DFT results

formula & symmetry & method & result \\
\hline
Bi$_{2}$MgMnSe$_{4}$Br$_{2}$ & C2/m, No. 12 & r2SCAN+rVV10 shifted to the HSE06 gap & index of refraction at 589 nm for light polarized 20° from the c-axis 2.95; real part of the refractive index at 589 nm with the electric field 25° off the a axis 3.45; index of refraction at 15° to the b-axis for a wavelength of 589 nm 3.50 \\
Ba$_{2}$MgZn$_{3}$Sn$_{4}$ & P$\bar{4}$m2, No. 115 & r²SCAN & lightness (L*) 78; CIE a* -1; colour coordinate b* -5; C*$_{ab}$ 5 \\
La$_{3}$Mg$_{3}$Pd$_{2}$Au & P$\bar{6}$2m, No. 189 & r²SCAN & magnitude of the Mg quadrupole coupling constant 2.92 MHz; highest NQR transition frequency for Mg 0.836 MHz; zz component of the Pd electric-field-gradient tensor in its principal axis system 11.1 ×10²¹ V/m²; quadrupole asymmetry parameter for palladium 0.00; magnitude of the Pd quadrupole coupling constant 178 MHz; highest NQR transition frequency for Pd 53.3 MHz \\
Sr$_{2}$NiH$_{4}$ & Pmmn, No. 59 & r²SCAN & magnitude of the Ni quadrupole coupling constant 3.61 MHz; highest NQR transition frequency for Ni 2.07 MHz \\
Cu$_{3}$ScTe$_{3}$ & R$\bar{3}$, No. 148 & r²SCAN & electron effective mass for density of states calculations 3.4 m_0; CB effective density of states at 300 K 1.6e+20 per cm³; ΔE to next CB 0.02 eV; hole effective mass m$_{h}$* 0.37 m_0; m*$_{DOS}$,h 0.71 m_0; effective density of states for holes at T = 300 K 1.5e+19 per cm³ \\
InCo2Nd & Pmma, #51 & r²SCAN & atomic volume 19.4 Å3/atom \\
Rb$_{4}$P$_{2}$S$_{6}$ & P2$_{1}$/c, No. 14 & r2SCAN+rVV10 & electron effective mass for density of states calculations 3.1 m_0; CB effective density of states at 300 K 1.4e+20 per cm³; ΔE to next CB 0.08 eV; hole effective mass m$_{h}$* 7.2 m_0; m*$_{DOS}$,h 7.0 m_0; effective density of states for holes at T = 300 K 4.7e+20 per cm³ \\
Ti6PtAl2 & P-62m & r²SCAN & shear modulus 67.5 GPa; E-modulus 173 GPa; Poisson's ratio ν 0.28; calculated density 5.89 g/cm³; modulus of hydrostatic compression 132 GPa; universal elastic anisotropy index 0.09 \\
PdCu$_{2}$Ga$_{8}$ & C2/m, No. 12 & r²SCAN & shortest Cu–Ga bond length 2.53 Å; d$_{NN}$(Ga–Ga) 2.54 Å; shortest Pd–Ga bond length 2.55 Å \\
InMoO$_{4}$ & P$\bar{3}$m1, No. 164 & r2SCAN+U shifted to the HSE06 gap & absorption threshold for vertical transitions at α = 1 μm⁻¹ 4.19 eV; calculated absorption onset relative to the band gap 0.11 eV; absorption threshold for vertical transitions at α = 10 μm⁻¹ 4.26 eV; linear absorption coefficient (direct transitions, 589 nm) 0.00 per μm; theoretical maximum power conversion efficiency of a 0.5 μm thick solar cell from direct absorption 0.0 % \\
Pt3Ag & R-3m & r²SCAN & unscreened plasma frequency 6.83 eV; v$_{F}$,rms 5.39 ×10⁵ m/s; product of resistivity and mean free path 6.50 ×10⁻¹⁶ Ω m²; minimum plasma frequency 4.08 eV; max. plasma freq. 7.85 eV; figure of merit ρλ along the optimal transport axis 4.86 ×10⁻¹⁶ Ω m² \\
Sr$_{3}$V$_{2}$O$_{3}$S$_{4}$ & P6$_{3}$, No. 173 & r²SCAN & m$_{e}$* (∥ ab) 12 m_0; electron mass parallel to the c-axis 3.0 m_0 \\
Cs$_{3}$BaMg$_{2}$Br$_{9}$ & P$\bar{3}$m1, No. 164 & r2SCAN+rVV10 & energy separation between the two highest valence bands 0.00 eV \\
CrPt$_{2}$Cu & I4/mmm, No. 139 & r²SCAN & atomic volume 13.9 Å3/atom \\
Ag$_{3}$Sn$_{2}$Si$_{3}$P$_{6}$ & I$\bar{4}$3m, No. 217 & r2SCAN shifted to the HSE06 gap & linear absorption coefficient (direct transitions, 589 nm) 10 per μm; theoretical maximum power conversion efficiency of a 0.5 μm thick solar cell from direct absorption 14.8 % \\
Pd$_{5}$ZnSi & P4/mmm, No. 123 & r²SCAN & unscreened plasma frequency 5.63 eV; v$_{F}$,rms 7.17 ×10⁵ m/s; product of resistivity and mean free path 11.8 ×10⁻¹⁶ Ω m²; minimum plasma frequency 5.38 eV; max. plasma freq. 6.09 eV; figure of merit ρλ along the optimal transport axis 9.31 ×10⁻¹⁶ Ω m² \\
YMgZn$_{17}$ & R3m, No. 160 & r²SCAN & DOS(E$_{F}$) 0.22 per eV per atom \\
Ca$_{4}$As$_{2}$Te & Fd$\bar{3}$m, No. 227 & r2SCAN+rVV10 & convex hull distance ΔE$_{hull}$ 107 meV atom⁻¹; cohesive energy (E$_{coh}$) 3.94 eV/atom; calculated density 2.99 g/cm³; SOC-corrected formation energy -1.441 eV/atom \\
NiP & Cmc2$_{1}$, No. 36 & r²SCAN & nickel 3d density of states at the Fermi energy per eV per nickel atom 0.42; phosphorus 3p density of states at the Fermi energy per eV per phosphorus atom 0.23 \\
NaSeO$_{2}$ & P2/c, No. 13 & r2SCAN+rVV10 shifted to the HSE06 gap & refractive index n$_{b}$ at 589 nm 1.81; real part of the refractive index at 589 nm with the electric field 29° off the a axis 2.02; index of refraction at 589 nm for light polarized 60° from the c-axis 2.96 \\
Rb4CoBr6 & Cc & r2SCAN+U+rVV10 & shortest Co–Br bond length 2.38 Å; shortest Rb–Br bond length 3.26 Å \\
RaCe$_{2}$Mn$_{2}$O$_{7}$ & I4/mmm, No. 139 & r2SCAN+U & absolute local spin moment on Ce including SOC 0.79 μB; absolute local spin moment on Mn including SOC 3.61 μB; total spin moment (SOC included) 9.98 μB per formula unit \\
Fe$_{4}$Pd$_{4}$Pt & I4/mmm, No. 139 & r²SCAN & avg. Bader vol. (Fe) 11.4 Å^3; avg. Bader vol. (Pd) 15.5 Å^3; avg. Bader vol. (Pt) 17.9 Å^3 \\
Ti$_{4}$ZnAl$_{11}$ & P4mm, No. 99 & r²SCAN & atomic volume 15.5 Å3/atom \\